Si:Sb (Fd-3m, [Sb] = 3.9×10²⁰ cm⁻³, 0.781% of Si sites), periodic dopant array, charge state q = 0, cell fixed to the undoped r2SCAN lattice, local symmetry -43m | r²SCAN (remark: not checked against measurements) | mean bond distance between the antimony atom and its first neighbours 2.560 Å | Sb off-center displacement 0.00 Å | mean radius R$_{1}$ of the replaced atom's first coordination shell in the dopant-free host 2.357 Å
Sb-doped ZnO (P63mc, 6.25% of Zn sites substituted, 2.6×10²¹ cm⁻³), periodic array of neutral dopants, at the undoped r2SCAN lattice, site symmetry 1 | r²SCAN (remark: not checked against measurements; another form is close in energy, and other methods may prefer it) | mean bond distance between the antimony atom and its first neighbours 2.176 Å | minimum nearest-neighbor bond length d$_{min}$ of Sb 1.984 Å | maximum nearest-neighbor (NN) distance d$_{max}$ of Sb 2.704 Å | Sb off-center displacement 0.42 Å | mean radius R$_{1}$ of the replaced atom's first coordination shell in the dopant-free host 1.973 Å | average relative change in lattice parameter for an unconstrained cell 0.855 %
Sb-substituted InGaZnO$_{4}$ (R3m, 11.1% of the Ga sublattice, 1.4×10²¹ cm⁻³), crystal with Ga and Zn in separate layers, periodic array of neutral dopants, at the undoped r2SCAN lattice, site symmetry m | r²SCAN (remark: not checked against measurements; the cell's shape limits the site symmetry) | mean bond distance between the antimony atom and its first neighbours 2.116 Å | minimum nearest-neighbor bond length d$_{min}$ of Sb 2.093 Å | maximum nearest-neighbor (NN) distance d$_{max}$ of Sb 2.158 Å | Sb off-center displacement 0.05 Å | mean radius R$_{1}$ of the replaced atom's first coordination shell in the dopant-free host 1.932 Å
Si:Sb (Fd-3m, [Sb] = 2.3×10²⁰ cm⁻³, 0.463% of Si sites), periodic dopant array, charge state q = 0, cell fixed to the undoped r2SCAN lattice, local symmetry -43m | r²SCAN (remark: not checked against measurements) | mean bond distance between the antimony atom and its first neighbours 2.564 Å | Sb off-center displacement 0.00 Å | mean radius R$_{1}$ of the replaced atom's first coordination shell in the dopant-free host 2.357 Å
Sb-doped 4H-SiC (P6₃mc, 3.0×10²¹ cm⁻³, 6.25% of C sites substituted), periodic array of neutral dopants, site beside 4 Si (hexagonal), at the undoped r2SCAN lattice, site symmetry 3m | r²SCAN (remark: not checked against measurements; another form is close in energy, and other methods may prefer it) | mean bond distance between the antimony atom and its first neighbours 2.290 Å | minimum nearest-neighbor bond length d$_{min}$ of Sb 2.284 Å | maximum nearest-neighbor (NN) distance d$_{max}$ of Sb 2.307 Å | Sb off-center displacement 0.04 Å | total magnetic moment per dopant 0.70 Bohr magnetons | mean radius R$_{1}$ of the replaced atom's first coordination shell in the dopant-free host 1.886 Å
3C-SiC:Sb (F-43m, [Sb] = 1.5×10²¹ cm⁻³, 3.12% of C sites), periodic dopant array, charge state q = 0, cell fixed to the undoped r2SCAN lattice, local symmetry -43m | r²SCAN (remark: not checked against measurements) | mean bond distance between the antimony atom and its first neighbours 2.307 Å | Sb off-center displacement 0.00 Å | mean radius R$_{1}$ of the replaced atom's first coordination shell in the dopant-free host 1.887 Å